Computed values

compound & case & method & remark & result \\
\hline
the aqueous cleavage of the Ge-H bond of Ge(OH)3-H by HF2⁻ & 3 further explicit waters, etchant at 1 mol/L, associative path & ωB97M-V/C-PCM//B3LYP-D4 & this method missed its lab check & ΔG of the reactant complex vs. separated reactants (25 °C) 7.3 kJ mol⁻¹; free energy of the Ge–F bond-forming transition state TS1 relative to the isolated reactants at 25 °C 24.9 kJ mol⁻¹; ΔG(INT) vs. separated reactants (adduct, 25 °C) 14.6 kJ mol⁻¹; ΔG$_{TS2}$ (Ge-H breaking + H transfer, T = 25 °C, relative to the free reactants) 106.9 kJ mol⁻¹; product-complex free energy at 25 °C, referenced to the free reactants -41.2 kJ mol⁻¹ \\
alpha-aluminium oxide & Rh$_\text{Al}$, defect charge q = 0, n$_{def}$ = 1 × 10^20 cm^-3, orientation-averaged & HSE06 (partly with r2SCAN force constants) + T-matrix and Boltzmann transport & the same calculation in r2SCAN missed its lab check & lattice thermal conductivity suppression (1 − κ$_L$/κ$_L$,0) at room temperature 19 %; defect-induced thermal resistivity at room temperature 6.2 m K/kW \\
MgO (magnesia) & Cu$_\text{Mg}$, most stable geometry for each charge state & DD-r2SCAN & not checked against measurements & acceptor ionization energy (0/1-) 5.35 eV; shift per unit pressure of the (0/-1) defect level measured from the valence band edge, E$_T$ − E$_V$ 26 meV/GPa; pressure dependence of the (0/-1) level depth below E$_C$, d(E$_C$ − E$_T$)/dP 38 meV/GPa \\
amorphous 1:3:6 indium-gallium-zinc oxide & O atom (bonded to 1 In, 1 Ga and 2 Zn; 2.94 Å from the defect) at an O vacancy holding one H (charge -1; as H on metal; the missing O was bonded to 1 In, 2 Ga and 1 Zn; nearest metals Ga at 1.7 Å, Ga at 1.7 Å, Zn at 1.9 Å, In at 2.6 Å and Ga at 3.2 Å) & HSE06 on r2SCAN geometries & such values missed their lab check; a learned potential made the glass; metals trap two of the electrons, and in HSE06 such forms are almost never as stable as charge +1; the sign means little, as η is near 1 & ¹⁷O quadrupole coupling constant (C_Q) -1.21 MHz \\